hybrid DFT (HSE06) run on Zr_W–H_ad complex in free-standing monolayer 2H-WS2 (remark: the same atoms are lower as another defect; such sites, shapes and spins missed their lab check) finished: nearest-neighbour Zr–S distance in charge state -1 = 2.50 Å, Q_B(Zr) at q = -1 = 1.85 e, nearest-neighbour H–S distance in charge state -1 = 1.35 Å, vertical distance of H above the outermost atomic plane, charge -1 = 1.22 Å, Q_B(H) at q = -1 = 0.06 e